Calculated properties

## orthorhombic magnesium molybdate (MgMoO₄) [Cmcm]
rVV10 results
bulk modulus B0: 63 GPa

## CaPd2Sn [R-3m]
PET-MAD-S 1.6 (machine-learned potential) results
bulk modulus B0: 58 GPa

## HgCd2STe2 [C2]
DFT (PBEsol) results
bulk modulus B0: 42 GPa

## tetragonal ordered CuSn₀.₅Ge₀.₅P₂ [I4̄]
MACE-MPA-0 (machine-learned potential) results
bulk modulus B0: 65 GPa